According to r²SCAN, lithium nitrate in P6322 has a volume per atom of 10.1 Å³ per atom.
At the r²SCAN level, CaMo3P in R3m shows a mass density of 6.32 g/cc, an energy above the convex hull of competing phases of 231 meV/atom, a cohesion energy of 4.78 eV/atom and a D(EF) of 0.48 per eV per atom.